crystal, system, theory, remark, "Arrhenius activation energy Ea,des for desorption of the intact molecule, T = 250 °C [eV]", "log10[k_des,mol (s⁻¹)] at 150 °C", "log10[k_des,mol (s⁻¹)] at 250 °C", "log10[k_des,mol (s⁻¹)] at 350 °C"
amorphous SiO₂ with 4.1 OH per 100 Å² of surface, "Mo(CO)6 adsorbed on a full inhibitor layer of 2,2,6,6-tetramethyl-3,5-heptanedione (enol) (bound by Hthd + OH* → C11H19O2* + H2O; 1.4 per nm²), less one molecule per cell,, 1.45 nm² surface unit cell", transition-state theory on HSE06-D3(BJ)//r2SCAN+rVV10, not checked against measurements; one patch of a glass that a learned potential made; the slab has a lower form; with estimated vibrations, 0.80, 6.8, 8.7, 9.9